Calculated properties

When CaTiOF4 (No. 14) is calculated with r2SCAN, the D_calc is 3.02 g/cm^3 and the E_coh per atom is 5.72 eV per atom.

When KBeB3N4 (No. 25) is calculated with r2SCAN, the D_calc is 1.87 g/cm^3 and the E_coh per atom is 5.95 eV per atom.

When Sr2PtTl4In4 (No. 123) is calculated with r2SCAN, the D_calc is 9.20 g/cm^3, the energy above the lowest-energy combination of other phases is 45 meV per atom, the E_coh per atom is 2.89 eV per atom and the DOS(E_F) is 0.43 per eV per atom.

When zinc fluoroberyllate (No. 63) is calculated with r2SCAN, the D_calc is 3.81 g/cm^3, the energy above the lowest-energy combination of other phases is 34 meV per atom and the E_coh per atom is 4.48 eV per atom.

When AlPN2 (No. 2) is calculated with r2SCAN, the D_calc is 2.48 g/cm^3, the energy above the lowest-energy combination of other phases is 178 meV per atom and the E_coh per atom is 4.94 eV per atom.

Experimentally, CuS2 (pyrite type, Pa-3) has a density of 4.24 g/cm³. We ran r2SCAN+rVV10 on copper disulphide (No. 166) and found that its D_calc is 4.17 g/cm^3, its energy above the lowest-energy combination of other phases is 42 meV per atom, its E_coh per atom is 3.60 eV per atom and its DOS(E_F) is 0.42 per eV per atom.

We ran r2SCAN+D4 on niobium(IV) oxychloride (No. 5) and found that its D_calc is 3.63 g/cm^3 and its energy above the lowest-energy combination of other phases is -38 meV per atom.

When PdZr2S4 (No. 6) is calculated with vdW-DF3-opt2, the D_calc is 4.82 g/cm^3 and the energy above the lowest-energy combination of other phases is 8 meV per atom.

When KHoTi2O6 (No. 26) is calculated with r2SCAN, the D_calc is 5.71 g/cm^3 and the energy above the lowest-energy combination of other phases is 11 meV per atom.

When LiHCl2 (No. 58) is calculated with r2SCAN, the D_calc is 1.98 g/cm^3, the energy above the lowest-energy combination of other phases is 18 meV per atom and the E_coh per atom is 2.94 eV per atom.

We ran r2SCAN+rVV10 on thallium magnesium trifluoride fluoroperovskite and found that its D_calc is 7.10 g/cm^3, its energy above the lowest-energy combination of other phases is -5 meV per atom and its E_coh per atom is 4.47 eV per atom.

When KIn5S8 (No. 12) is calculated with r2SCAN, the D_calc is 4.30 g/cm^3, the energy above the lowest-energy combination of other phases is -2 meV per atom and the E_coh per atom is 3.49 eV per atom.

When AgIBr (P-1) is calculated with vdW-DF3-opt2, the D_calc is 5.74 g/cm^3 and the DOS(E_F) is 0.592 per eV per atom.

When Cs2Nb3TcO12 (No. 160) (spin polarisation off) is calculated with r2SCAN, the D_calc is 4.80 g/cm^3 and the E_coh per atom is 5.87 eV per atom.

When Ba2CaBr6 (No. 189) is calculated with r2SCAN, the D_calc is 4.66 g/cm^3, the energy above the lowest-energy combination of other phases is 32 meV per atom and the E_coh per atom is 4.01 eV per atom.

We ran r2SCAN+rVV10 on PoSe2 (No. 58) and found that its D_calc is 6.79 g/cm^3 and its E_coh per atom is 2.58 eV per atom.

We ran r2SCAN on SrPdC3 (No. 191) and found that its D_calc is 5.09 g/cm^3, its energy above the lowest-energy combination of other phases is -13 meV per atom, its E_coh per atom is 6.02 eV per atom and its DOS(E_F) is 0.34 per eV per atom.

We ran r2SCAN+rVV10 on Rb2CuRhBr6 (No. 148) and found that its D_calc is 5.05 g/cm^3, its energy above the lowest-energy combination of other phases is 33 meV per atom and its E_coh per atom is 3.13 eV per atom.

We ran r2SCAN+rVV10 on tripotassium orthovanadate (No. 198) and found that its D_calc is 2.80 g/cm^3, its energy above the lowest-energy combination of other phases is 13 meV per atom and its E_coh per atom is 4.78 eV per atom.

When Ba3In2P4 (C2/c) is calculated with r2SCAN+rVV10, the D_calc is 4.72 g/cm^3, the energy above the lowest-energy combination of other phases is -24 meV per atom and the E_coh per atom is 3.93 eV per atom.

When CsNaPb2Te3 (No. 160) is calculated with r2SCAN, the D_calc is 5.90 g/cm^3, the energy above the lowest-energy combination of other phases is 55 meV per atom and the E_coh per atom is 2.79 eV per atom.

We ran r2SCAN+rVV10 on BaPb2I6 (P-62m) and found that its D_calc is 6.35 g/cm^3, its energy above the lowest-energy combination of other phases is 83 meV per atom and its E_coh per atom is 3.01 eV per atom.

When La2V2C3 (C2/m) is calculated with r2SCAN, the D_calc is 6.16 g/cm^3, the energy above the lowest-energy combination of other phases is 38 meV per atom, the E_coh per atom is 6.15 eV per atom and the DOS(E_F) is 0.56 per eV per atom.

When Ag2MoO3(TeO3) (No. 146) is calculated with r2SCAN, the D_calc is 6.26 g/cm^3, the energy above the lowest-energy combination of other phases is 71 meV per atom and the E_coh per atom is 4.24 eV per atom.